With HSE06, we obtain for GaAsO₄ (P2₁/c, #14) a calculated smallest direct gap of 4.69 eV and a calculated Eg^SOC of 4.55 eV.
With r²SCAN, we obtain for the (0001) surface plane of Pt₂₉Mn₁₁ (R3̄m, #166) a work function φ of 4.97 eV.
Calculations on TaHf₂O₅N (Pca2₁, #29) with HSE06 yield an atomic volume of 12.0 Å³ per atom.
With r²SCAN, we obtain for Ni₂Co (P6₃/mmc, #194) a ρ of 9.20 g/cm³, a formation energy with respect to competing phases of 26 meV per atom, a cohesive energy of the solid of 4.67 eV/atom and an electronic DOS g(EF) of 1.10 per eV per atom.
Calculations on Mn2Al2Ge (P4/nmm) with r²SCAN yield a ρ of 5.33 g/cm³, a formation energy with respect to competing phases of 16 meV per atom, a cohesive energy of the solid of 3.75 eV/atom and an electronic DOS g(EF) of 0.39 per eV per atom.
Calculations on the (0001) surface of Nb3C2O2 (R-3m) with r²SCAN yield a work function φ of 5.37 eV.
Calculations on orthorhombic GeS (Pnma, #62) with r²SCAN yield a compression modulus of 32 GPa. Experiment gives it a bulk modulus of 40.7 GPa (alpha-SnS type).
Calculations on the (011) surface plane of SbBF₈ (Cmcm, #63) with r2SCAN+rVV10 yield a surface energy σ of 0.14 J/m2.
Calculations on D03 AlFe₃ with r²SCAN yield a calculated electronic band gap of 0.00 eV. When it is measured, the band gap is 0 eV (metallic, no gap).
With r²SCAN, we obtain for the (110) surface plane of Ir₂FeW (Cmcm, #63) a work function φ of 4.90 eV.
Calculations on OsZr₅Te₃ (C2/m, #12) with r²SCAN yield a rigidity modulus of 32 GPa and a Young modulus of 84 GPa.
Calculations on Te₃SO₁₂ (P1̄, #2) with r2SCAN+D4 yield a net magnetic moment μ of 0.00 μB/atom.
Calculations on Sn₃Ni₅Li (P6₃22, #182) with r²SCAN yield a compression modulus of 136 GPa.
Calculations on ordered Hg₀.₇₅Zn₀.₂₅F (P2₁/c, #14) with HSE06 yield a calculated electronic band gap of 2.35 eV.
With r²SCAN, we obtain for zinc blende ZnTe a net magnetic moment μ of 0.00 μB/atom.
With r²SCAN, we obtain for the (221) surface plane of Os₂WNb₅ (P4̄m2, #115) a surface energy σ of 3.08 J/m2.